Simulation summary

At the PBEsol ΔSCF on r2SCAN+rVV10 geometries level, a surface Ge atom (bonded to 3 Ge, and to Ru of the adsorbate; 0.5 Å below the adsorbate-free surface's top heavy atom; one of 2 alike) beside intact adsorbed Ru(EtCp)2 on p(2×2) asymmetric-dimer reconstruction of clean Ge(100) (adsorption density 0.78 nm⁻²) (remark: its lab check passed, but had no case like this; partly dissociated, with a bond stretched by over 18%; a 3p hole stands in for the 3d one) shows a Ge 3d5/2 binding energy (referenced to the vacuum level of the adsorbate-free surface, calibrated to one measured line) of 33.72 eV and a Ge 3d5/2 core-level shift with respect to the substrate line of -0.10 eV.